formula & system & functional & remark & smallest bonded N–H distance [Å] & length of the longest nitrogen–hydrogen bond [Å] & interatomic distance of the N-Si bond (adsorbate to substrate) [Å] & H···A contact length of the donated hydrogen bond (A = F) [Å] & height z (z = 0 at the top heavy atom of the adsorbate-free surface) [Å] \\
\hline
amorphous SiO2 with a surface fluorine density of 4.1 nm⁻² & N atom (bonded to 3 H, and to Si of the surface; donating an H bond to F) of intact adsorbed NH3, areal coverage of 0.69 per square nanometer & r²SCAN+rVV10 & one small patch, and a learned potential made the glass; the surface is metastable, as it has a lower form & 1.01 & 1.02 & 2.03 & 2.01 & 0.2 \\